Calculated properties

Compound & Space group & System & Method & Calculated energy band gap [eV] \\
\hline
La6InSn2 & P-62m & (10-10) face, film 15.0 angstroms in thickness & DFT-PBEsol & 0.00 \\
La4HfTi2O12 & R-3 & - & DFT-PBEsol & 3.35 \\
K2CdGeSe4 & I-42m & (001) surface, 10.2 Å film & DFT-HSE06 & 0.58 \\
BeZn3Se4 & P-43m & - & DD-RSH-CAM & 3.45 \\
Zn3S2Se & Cmc21 & (110) surface, 3.8 Å film & HSE12s & 4.17 \\
Sc3BiTe2 & Immm & (001) face, film 6.2 angstroms in thickness & DFT-HSE06 & 0.00 \\
Mg3Pt7 & C2/m & - & DFT-HSE06 & 0.00 \\
Hf3Ti2S5Se5 & Cm & 2D sheet, 1L & HSE06+D3(BJ) & 0.89 \\
Ce6CoSn2 & P-62m & - & AM05+SOC & 0.00 \\
Ba6NiAu & P-31c & - & DFT-HSE06 & 0.00 \\
NbRu5Si4 & P4/mmm & (110) face, film 4.1 angstroms in thickness & optB88-vdW & 0.00 \\
Sc4GeTe4 & C2/m & (110) face, film 7.6 angstroms in thickness & DFT-HSE06 & 1.08 \\
Y2SnTe4 & C2/m & (001) face, film 13.5 angstroms in thickness & DFT-HSE06 & 1.08 \\
Na2Li2ZrS4 & C2/m & - & DFT-HSE06 & 2.27 \\
RbBrF2 & R-3m & (11-20) face, film 4.6 angstroms in thickness & r2SCAN+D3(BJ) & 3.89 \\
AuAlS2 & C2/c & (001) face, film 11.7 angstroms in thickness & rev-vdW-DF2 & 1.74 \\